* clean (10-10) surface of GaN, F atom (bonded to C; F-C 1.36 Å; one of 2 alike) of intact adsorbed hexafluorobutadiene, adsorption density 1.01 nm⁻²: r2SCAN ΔSCF on r2SCAN+rVV10 geometries (remark: its lab check passed, but had no case like this) F 1s BE (vs. E_vac of the adsorbate-free surface, one-point calibration to experiment) 690.63 eV
* clean (111) facet of bixbyite-structured In2O3, F atom (in ClF; bonded to Cl) of reacted ClF3 (split into ClF2 (on In and O) and F (on In)), adsorption density 0.56 nm⁻²: HSE06 ΔSCF on r2SCAN+rVV10 geometries (remark: its lab check passed, but had no case like this; other products may be lower; less sure, as electrons probably drifted into a level that the hole pulls down) F 1s BE (vs. E_vac of the adsorbate-free surface, one-point calibration to experiment) 690.67 eV
* bare W(110), F atom (bonded to W; F-W 1.84 Å; one of 2 alike) of intact adsorbed WF6, coverage 0.88 per nm²: PBEsol ΔSCF on r2SCAN+rVV10 geometries (remark: its lab check passed, but had no case like this; at best metastable, as a reacted form is lower) binding energy of the F 1s photoemission line (zero at the Fermi level, calibrated using one measured line) 684.78 eV
* clean c-TaN(100) with a distorted structure, F atom (bonded to C, and to Ta of the surface) of intact adsorbed hexafluorobutadiene, adsorption density 0.65 nm⁻²: PBEsol ΔSCF on r2SCAN+rVV10 geometries (remark: its lab check passed, but had no case like this; the thin slab distorts; the surface is metastable, as it has a lower form; the slab is probably too thin, so it may be 0.4 eV off; at best metastable, as a reacted form is lower) binding energy of the F 1s photoemission line (zero at the Fermi level, calibrated using one measured line) 686.45 eV
* TiN(111)/Hf0.5Zr0.5O2/TiN(111) heterostructure with an orthorhombic Hf0.5Zr0.5O2 layer, added F atom (bonded to 2 Ti at 2.16 to 2.23 Å and 2 Hf at 2.35 to 2.37 Å; 1.4 Å outside the electrode's outer plane that the polarization points away from) at F on O's site (1.4 Å outside the electrode's outer plane that the polarization points away from) in a stack: LAK ΔSCF on r2SCAN geometries (remark: atoms' shifts narrowly missed their lab check; one small model of the interface; atoms move off their sites; the stack's own moments are left out; the oxide's binding energies are probably too high) F 1s CEBE (zero at EF, scale calibrated to one measured line) 686.37 eV
* fluorinated monoclinic HfO2(-111), with 18.3 F per nm², F atom (bonded to Hf of the surface) of reacted SF4 (split into F3S (with no bond to the surface) and F (on Hf)), coverage 0.76 per nm²: r2SCAN ΔSCF on r2SCAN+rVV10 geometries (remark: its lab check passed, but had no case like this; the surface is metastable, as it has a lower form; other products may be lower) F 1s BE (vs. E_vac of the adsorbate-free surface, one-point calibration to experiment) 691.49 eV
* Si(111), with one F on each top Si atom, surface F atom (bonded to Zr of the adsorbate; 0.1 Å above the adsorbate-free surface's top heavy atom) beside reacted ZrCl4 (split into Cl3FZr (with F from the slab, on F) and Cl (on Si)), coverage 0.87 per nm²: HSE06 ΔSCF on r2SCAN+rVV10 geometries (remark: its lab check passed, but had no case like this; an idealized termination; other products may be lower) F 1s BE (vs. E_vac of the adsorbate-free surface, one-point calibration to experiment) 691.07 eV
* SiO2/4H-SiC (polar faces, model 4), added F atom (bonded to 1 Si at 1.78 Å; 0.6 Å into the amorphous SiO2 from the interface at the Si face (0001) of 4H-SiC) at a regular C-C bond with added 2 F (charge -2; 0.2 Å into the amorphous SiO2 from the interface at the Si face (0001) of 4H-SiC) in a stack: HSE06 ΔSCF (remark: atoms' shifts narrowly missed their lab check; one small model of the interface; the passivant doesn't stay bonded at the defect) F 1s XPS peak position in binding energy (4H-SiC VBM at zero, calibrated to one measured peak) 681.76 eV
* (010)-oriented β-Ga2O3 with a hydroxylated surface (terminal OH: 5.8 × 10¹⁴ cm⁻², bridging OH: 5.8 × 10¹⁴ cm⁻²), F atom (in F6Mo; bonded to Mo, and to Ga of the surface; accepting an H bond from O; one of 2 alike) of reacted MoF6 (split into F5MoO (with O from the slab, on Ga) and F (on Ga)), adsorption density 0.73 nm⁻²: HSE06 ΔSCF on r2SCAN+rVV10 geometries (remark: its lab check passed, but had no case like this; other products may be lower) F 1s BE (vs. E_vac of the adsorbate-free surface, one-point calibration to experiment) 689.69 eV
* bare anatase-phase TiO2 (101) substrate, F atom (bonded to Mo; F-Mo 1.83 Å; one of 2 alike) of intact adsorbed MoF6, adsorption density 0.86 nm⁻²: HSE06 ΔSCF on r2SCAN+rVV10 geometries (remark: its lab check passed, but had no case like this; at best metastable, as a reacted form is lower) F 1s BE (vs. E_vac of the adsorbate-free surface, one-point calibration to experiment) 690.82 eV
* bare Co(0001) surface, F atom (in CF; bonded to C) of reacted CF2 (split into CF (on Co) and F (on Co)), adsorption density 1.19 nm⁻²: PBEsol ΔSCF on r2SCAN+rVV10 geometries (remark: its lab check passed, but had no case like this; other products may be lower) binding energy of the F 1s photoemission line (zero at the Fermi level, calibrated using one measured line) 685.98 eV
* clean (010) face of orthorhombic NiSi (Pnma, shortest axis b), F atom (in F2S; bonded to S; F-S 1.62 Å) of reacted SF4 (split into F2S (on Ni) and 2 × F (on Si)), adsorption density 0.89 nm⁻²: RPBE ΔSCF on r2SCAN+rVV10 geometries (remark: its lab check passed, but had no case like this; the thin slab distorts; the surface is metastable, as it has a lower form; other products may be lower) binding energy of the F 1s photoemission line (zero at the Fermi level, calibrated using one measured line) 685.17 eV